First-principles data

an extra Li atom in organosilicate glass (SiCOH) with two methyl groups to three Si (charge +1, mean over cells) was studied in r2SCAN+rVV10 on r2SCAN geometries (remark: not checked against measurements; the glass is a bond-switching model), where its barrier to migrate 10 Å from its lowest site equals 0.84 eV.
Within DD-PBE0 on r2SCAN geometries, Li interstitial in a-Zn<sub>2</sub>SiO<sub>4</sub> (q = +1 e, averaged over the simulation cells) (remark: not checked against measurements; a learned potential made the glass; a lower path may be missing) is found to have a barrier to migrate 10 Å from its lowest site of 1.17 eV.